First-principles data

Formula & System & Method & Remark & Proportion of the CBM wavefunction residing on O [%] & Energy of the minority-spin conduction band edge relative to the majority-spin edge [eV] \\
\hline
GaP (F-43m) with O on 1.56% of the P sites (3.9×10²⁰ cm⁻³) & periodic array of neutral dopants, at the undoped r2SCAN lattice, no spin-orbit coupling & TASK on r2SCAN geometries & not checked against measurements & 0.2 & 0.022 \\